Calculated properties

The band of the bend of CH bonded to two C and Hf (mixed with the bend of OH bonded to Si; skeletal bend at CH bonded to two C and Hf; the 5th highest in wavenumber of 5 such; 9 modes per cell) at the reacting site after the step O-Hf(C5H5)2Cl* + H2O → O-Hf(C5H5)2(OH)* + HCl (earlier: HfCp2Cl2 binds at O-H and loses Cl as HCl) on OH-terminated α-cristobalite SiO2(101) with 4.9 single Si-OH groups per nm² (1.6 nm² cell) was studied in PBEsol (remark: not checked against measurements; another conformer than in r2SCAN+rVV10; the product may have lower forms; rough, from few k-points), where its per-cell infrared absorption intensity summed over x and y in the surface plane equals 830 km/mol.

Within LAK ΔSCF on r2SCAN geometries, an In atom (neighbours O at 2.12, 2.15, 2.18, 2.21 and 2.22 Å; H at 1.80 Å; nearest metal In at 3.00 Å; 1.8 Å from the defect) at an O vacancy with one H 4.0 Å away (charge -1; as H on metal; the missing O was bonded to 4 In; the metals nearest to the vacant site are In at 1.7 Å, In at 1.9 Å, In at 2.0 Å, Zn at 3.7 Å and Ga at 3.8 Å) in amorphous oxide with a metal composition of In:Ga:Zn = 4:1:1 (remark: not checked against measurements; a learned potential made the glass; metals trap two of the electrons, and in HSE06 such forms are almost never as stable as charge +1; without the cell's charged background, about 0.2 eV higher per unit of positive charge) is found to have an In 3d XPS binding energy shift vs. the mean over In atoms in the defect-free film of -0.20 eV.

wurtzite GaN with Mg on 8.33% of the cation sites and Zr on 8.33% of the cation sites ((0001) film at -2% biaxial strain, one quasi-random Ga40Mg4Zr4N48 cell, uniform polarization reversal through the layered hexagonal structure) was studied in LDA (remark: the same calculation in r2SCAN+rVV10 missed its lab check; real films switch at far lower fields), where its intrinsic coercive field from max. dE/dP along the path, forward switching equals 42.9 MV/cm and its intrinsic E_c from the steepest slope of the path (backward) equals 42.6 MV/cm.

An O atom (neighbours Ga at 1.87 Å (which has 4 O), Ga at 1.91 Å (4 O), Ga at 2.01 Å (4 O); 2.73 Å from the defect) at an O vacancy with one H 2.6 Å away (charge 0; as H on metal; the missing O was bonded to 1 Ga and 3 Zn; the metals nearest to the vacant site are Ga at 2.0 Å, Zn at 2.3 Å, Zn at 2.6 Å, Zn at 2.8 Å and Zn at 3.3 Å) in amorphous InGaZnO4 of low density (5.53 g/cm³) was studied in LAK on r2SCAN geometries (remark: not checked against measurements; a learned potential made the glass; the structure isn't a minimum in HSE06; it may ionize in a larger cell; this form is never the stable one in HSE06), where its ¹⁷O a_iso equals -84.2 MHz, its smallest-magnitude ¹⁷O A-tensor principal component equals -77.4 MHz, its intermediate-magnitude principal value of the ¹⁷O hyperfine tensor equals -78.0 MHz and its ¹⁷O hyperfine principal value (largest in magnitude) equals -97.1 MHz.

Within r2SCAN, an O atom (bonded to 2 In and 1 Zn; 3.78 Å from the defect) at interstitial H (charge -1; as H on metal; nearest metals Zn at 1.7 Å, In at 1.8 Å, Zn at 2.8 Å, Ga at 3.1 Å and In at 3.2 Å) in amorphous In-Ga-Zn oxide (In:Ga:Zn = 3:1:1) (remark: such values missed their lab check; a learned potential made the glass; usually not the lowest form at this charge) is found to have a ¹⁷O quadrupole coupling constant (C_Q) of 5.11 MHz and a η (EFG) of 0.08.

the gas-phase ion-pair formation e⁻ + nacnac → CH3NCCHC(CH3)NCH3⁺ + CH3⁻ + e⁻ (parent molecule: the neutral radical of the N,N'-dimethyl-2,4-pentanediiminato ligand) was studied in CCSD(T)//ωB97X-D3(BJ) (remark: not checked against measurements), where its 0 K thermochemical threshold energy equals 8.98 eV.

Within HSE06 ΔSCF on r2SCAN+rVV10 geometries, a C atom (bonded to 3 H and C) of intact adsorbed EtNH2 on p(2×2) asymmetric-dimer reconstruction of clean Si(100) (coverage 0.85 per nm²) is found to have a C 1s core ionization energy (relative to the vacuum level of the surface with no adsorbate, calibrated using one experimental peak) of 290.86 eV.

Within RPBE, intergranular diffusion of P along the Σ5 (310)[001] symmetrical tilt boundary in fcc Rh (remark: the same calculation in r2SCAN missed its lab check) is found to have an E_segr vs the solute in its ground-state site in bulk Rh (<0 = bound) of -1.74 eV.

Within r2SCAN, interstitial F in Ti2AlN [P63/mmc] (most stable site, F next to 3 Al and 2 Ti) is found to have a F Bader charge of -1.06 e and a QTAIM atomic basin volume of F of 10.4 Å3.

cubic ZnS (F-43m) containing 8.0×10²⁰ cm⁻³ substitutional Cl on S sites (3.12% site fraction) (periodic array of neutral dopants, at the undoped r2SCAN lattice, no spin-orbit coupling) was studied in LAK on r2SCAN geometries (remark: the same calculation in HSE06 missed its lab check; the sampled k-points may miss some valleys), where its Fermi level with the valence band maximum set to zero equals 4.051 eV, its increase in the optical gap ΔE_g,opt equals 0.976 eV, its m*_e,opt equals 0.486 m₀ and its ω_p (unscreened) equals 1.51 eV.

Within r2SCAN+rVV10, a gain peak (mostly the bend of CH bonded to two C and Ir) in the infrared difference spectrum (after less before, reacting groups only, field normal to the surface, 20 cm-1 line width) of the step Pt(MeCp)Me3 → Pt(MeCp)Me2* + Me* on bare Ir(111) surface (1.0 nm² cell) (remark: not checked against measurements; other bonds also changed, which the equation doesn't show; the product may have lower forms) is found to have an IR intensity gained per cell (single-line equivalent at equal height) of 1.3 km/mol.

Within LAK on r2SCAN geometries, a Zn atom (neighbours O at 1.85, 1.92 and 1.96 Å; nearest metal Zn at 2.73 Å; 2.33 Å from the defect) at an O vacancy holding one H (charge 0; as H on metal; the missing O was bonded to 1 In and 3 Zn; nearest metals Zn at 1.8 Å, Zn at 2.3 Å, Zn at 2.3 Å, In at 3.1 Å and Zn at 3.6 Å) in amorphous oxide with a metal composition of In:Ga:Zn = 2:1:2 (remark: a learned potential made the glass; this form is never the stable one in HSE06) is found to have an integrated s spin density within the atom's PAW sphere of 0.007 electrons, an atomic p spin population (PAW sphere) of 0.016 electrons and a n_d↑ − n_d↓ in the atom's PAW sphere of 0.015 electrons.

Within G0W0@ωB97X-D3(BJ)//ωB97X-D3(BJ), gaseous Si(OH)3 (name: trihydroxosilicon) (remark: not checked against measurements) is found to have an E_B of occupied level 1 (numbered from the HOMO, degenerate levels grouped) of 8.4 eV, an E_B of occupied level 2 (numbered from the HOMO, degenerate levels grouped) of 12.6 eV, an E_B of occupied level 3 (numbered from the HOMO, degenerate levels grouped) of 12.9 eV, an E_B of occupied level 4 (numbered from the HOMO, degenerate levels grouped) of 13.2 eV, an E_B of occupied level 5 (numbered from the HOMO, degenerate levels grouped) of 13.8 eV and an E_B of occupied level 6 (numbered from the HOMO, degenerate levels grouped) of 14.0 eV.

Within DD-RSH-CAM, Ta on Sb's site in stibnite Sb2S3 [Pnma] (on the 4c site with 5 S neighbours at a mean 2.70 Å) (remark: a lower state may be missing; a charge may not be stable) is found to have a lowest value of q among the stable charge states of -2 e.

gaseous NCl3 (name: nitrogen trichloride) was studied in binary-encounter-Bethe (BEB) theory on G0W0 levels//ωB97X-D3(BJ) (remark: this method missed its lab check), where its peak electron-impact TICS equals 11.8 Å².

An O atom (bonded to 4 Zn; 3.72 Å from the defect) at an O vacancy (charge +2; the missing O was bonded to 2 Ga and 1 Zn; nearest metals Zn at 2.6 Å, Ga at 2.9 Å, Ga at 3.0 Å, Zn at 3.1 Å and Zn at 3.2 Å) in amorphous oxide with a metal composition of In:Ga:Zn = 1:1:2 was studied in r2SCAN (remark: not checked against measurements; a learned potential made the glass; includes a lasting rearrangement of the glass; without the cell's charged background, about 0.2 eV higher per unit of positive charge; with the core hole its sign may differ), where its initial-state ΔBE(O 1s) vs. the O mean in the defect-free film equals -0.27 eV and its initial-state contribution to the O 1s binding energy shift, referenced to the same atom with no defect present equals 0.01 eV.

O on P's site next to O on P's site in zinc-blende InP [F-43m] (charge +1, spin 1/2, about Cs symmetry, nucleus: P with 4 In at 2.55 to 2.58 Å, 6.14 Å from the atom with the most spin) was studied in r2SCAN on HSE06 geometries (remark: this charge is never the stable one), where its spin density integrated over the atom's Voronoi cell equals 0.010 electrons.

Sn on As's site in Al4Sb3As [P-43m] (an ordered alloy) was studied in HSE06 (remark: spin-orbit coupling matters here, and is left out; not checked against measurements), where its transition level ε(0/−) measured from the VBM equals 0.29 eV and its transition level ε(0/−) measured down from the CBM equals 1.14 eV.

Within harmonic transition-state theory on r2SCAN+rVV10//rev-vdW-DF2, CH3CH(CH3)OH(ads) → CH3CH(CH3)O(ads) + H(ads) on Mo(110) at a PhEt precoverage of 1.7 nm⁻² (1.75 nm² cell, PhEt: ethylbenzene) (remark: the same calculation in rev-vdW-DF2 missed its lab check on clean surfaces' barriers; the search may have missed a lower arrangement of the layer; any barrier to entering the layer is left out; may be too fast, as any rise to the separated fragments isn't counted) is found to have a log10(reaction probability per collision from the gas) at 300 °C, site blocking by the layer ignored of 0.0.

A C atom (in C3H9Si; bonded to 3 H and Si; one of 3 alike) of reacted SiMe3Cl (split into C3H10OSi (with OH from the slab, with no bond to the surface) and Cl (on Zn)) on hydroxylated wurtzite ZnO(10-10), with 3.0 terminal OH, 3.0 bridging OH and 3.0 H2O per nm² (coverage 0.75 per nm²) was studied in HSE06 ΔSCF on r2SCAN+rVV10 geometries (remark: not checked against measurements; other products may be lower), where its ΔBE(C 1s) vs. C bonded to 3 H and 1 Si in Me3SiCl(g) equals -1.21 eV.

Within HSE06 on r2SCAN+rVV10 geometries, S-for-anion substituted Pca21 HfO2, 6.25% of the anion sites (stress-free, Hf32O60S4 cell, uniform polarization reversal with oxygen crossing the cation planes, through Pbcm) (remark: not checked against measurements) is found to have a barrier height for polarization switching of 108.9 meV per formula unit.

Within r2SCAN molecular dynamics, one impact of a neutral 50 eV Ar atom on hydroxylated monoclinic HfO2(001), with 7.6 bridging OH per nm², after adding 7.6 HF per nm² (incident along the normal, aimed at a point 0.1 Å from the highest Hf atom, on a line that passes 0.70 Å from F at the top and 1.99 Å from H at the top, slab at 0 K) (remark: the total energy wasn't well conserved; an atom too slow to escape was removed all the same; one trajectory, not a mean) is found to have a final E_k(remaining atoms) at t = 386 fs of 10.05 eV, a final potential energy gain after 386 fs of 17.36 eV and an energy transferred to the surrounding solid, modelled by damping, over the full 386 fs trajectory of 11.67 eV.

Brittle cleavage parallel to the (001) crystallographic plane of tantalum monophosphide [I41md, tetragonal] (NbAs-type structure, cut between atomic planes 1.90 Å apart, with Ta outermost on one side and P on the other) was studied in RPBE on rescaled r2SCAN geometries (remark: not checked against measurements; may be of another magnetic state), where its unrelaxed cleavage energy (total for both faces) equals 4.66 J m⁻² and its peak cohesive stress in unrelaxed cleavage, approximated by the stress at r2SCAN's peak-stress opening equals 35.1 GPa.

the insertion CrO2Cl2(g) + SiF2(g) → CrO2(SiClF2)Cl(g) was studied in ωB97M-V//ωB97X-D3(BJ), where its Eckart-barrier tunneling enhancement factor at the highest saddle point at 100 °C equals 1, its Eckart-barrier tunneling enhancement factor at the highest saddle point at 200 °C equals 1, its Eckart-barrier tunneling enhancement factor at the highest saddle point at 300 °C equals 1 and its Eckart-barrier tunneling enhancement factor at the highest saddle point at 400 °C equals 1.